Simulation summary

## trigonal Sb2Cl3I3 (P31m), freestanding sheet, 1-layer
revPBE+D3(BJ) results
remark: doubtful
ionization energy: 6.6 eV

## tetragonal GeS2 (P42/nmc), freestanding sheet, thickness of 4 layers
r2SCAN results
ionization energy: 5.9 eV

## NiAs-type CrSb (P63/mmc), (10-10) surface, 7.0 Å film
LDA results
vacuum work function: 5.0 eV

## CaC2-type LuC2(100) slab, 5.3 Å thick
revPBE+D3(BJ) results
remark: doubtful: it includes the strain energy of another functional's geometry
E_surf: 1.8 J m-2

## trigonal GaAlN2 (P3m1)
PBE results
calculated width of the largest electronic gap close to EF: 2.791 eV
calculated E_LUMO − E_HOMO: 2.791 eV

## tetragonal CaRu2Ge2 (I4/mmm), Ca_Ru^{0}, calculated in a cell of 25 atoms
PBE results
DOS within ~0.4 eV of EF: 0.582 states/eV per atom

## tetragonal Ti2Ag(110) slab (I4/mmm), 16.1 Å thick
LDA (VWN) results
remark: doubtful: it includes the strain energy of another functional's geometry
E_surf: 2.2 J m-2

## trigonal AuCu2 (P-3m1)
EAM (force field) results
atomic volume: 13 Å³ per atom

## hexagonal Hf3MoW2N6 (P-62m)
rSCAN results
calculated VBM–CBM gap: 0.0 eV

## Y2TaNbO8 (C2)
MACE-MPA-0 (machine-learned potential) results
atomic volume: 13 Å³ per atom

## Zn3S2Se (P3m1), neutral Zn vacancy (site 2 of 6), 36-atom cell, from the pure elements
SevenNet-0 (machine-learned potential) results
formation energy: 2.9 eV

## orthorhombic AgCuAs2S2(100) slab (Pmn21), 3.9 Å thick
PBE results
E_surf: 0.2 J m-2

## SrCaF4 (R-3m), (11-20) surface, 5.9 Å film
PBEsol results
E_surf: 0.6 J m-2

## In (I4/mmm), (110) surface, 7.3 Å film
PBE results
remark: doubtful
DOS within ~0.2 eV of EF: 0.583 states/eV per atom

## rucklidgeite (PbBi2Te4), freestanding sheet, thickness of 2 layers
r²SCAN+rVV10 results
hole effective mass (harmonic mean over directions): 0.395 m_e

## tetragonal Ru2Co3Si5 (P4/mmm), Co_Si^{0} (site 3 of 3), calculated in a cell of 40 atoms
PBEsol results
DOS within ~0.4 eV of EF: 0.582 states/eV per atom
degree of spin polarisation around EF: -9.26 %
M_tot per cell: 1.789 μB
maximum spin magnetic moment on a single atom: 1.111 μB